Calculated properties

Dy$_{3}$S$_{3}$I$_{2}$Br (space group C2/m) | DFT-PBE (remark: 4f moments left out) | net magnetic moment 0.0 μB per atom